First-principles data

initially bare amorphous InGaZnO4 surface with O replaced by 2 Cl (0.9 per nm²), recoil ejection of ZnCl from the surface, E_kick = 12.04 eV away from the surface along its normal, on ZnCl as a whole incl. bridging ligands, single run, 2 Zn-O, 1 Zn-Cl and 1 Cl-Zn anchoring bonds, Zn 1.37 Å below the topmost atom, 1.16 nm² cell, 0 K | r2SCAN molecular dynamics (remark: a learned potential made the glass) | kinetic energy of ZnCl along the surface normal at t = 92.63 fs: 3.61 eV | kinetic energy of ZnCl along the surface normal at t = 113.88 fs: 2.52 eV | kinetic energy of ZnCl along the surface normal at t = 138.23 fs: 1.83 eV | kinetic energy of ZnCl along the surface normal at t = 167.68 fs: 1.52 eV